Calculated properties

* AuBS2 (C2/c): r2SCAN+rVV10 in-plane electron effective mass 1.3 m_0, electron DOS effective mass 3.1 m_0, effective density of states in the conduction band at 300 K 1.4e+20 cm⁻³, energy separation to the next conduction band 0.52 eV, hole effective mass mh* 0.69 m_0, hole effective mass parallel to the layers 0.55 m_0
* MnN (Pmmn): r2SCAN + spin-orbit coupling magneto-crystalline anisotropy energy density K_MCA 1.51 MJ/m³, magnetic anisotropy energy (MAE) 0.22 meV per magnetic atom